First-principles data

Crystal; Space group; System; Theory; Result
CuGaAsBr; I2_12_12_1, #24; strained +3.38% in shear between [100] and [010]; DFT (PBE); "nearest-neighbor distance averaged over all atoms 2.434 Å; minimum first-shell coordination distance d_min of As 2.346 Å; longest As bond length in the first coordination shell 2.442 Å"
graphite (C); P6_3/mmc, #194; strained +1.12% in shear between [1-100] and [11-20]; rVV10; "nearest-neighbor distance averaged over all atoms 1.421 Å; minimum first-shell coordination distance d_min of C 1.421 Å; longest C bond length in the first coordination shell 1.431 Å"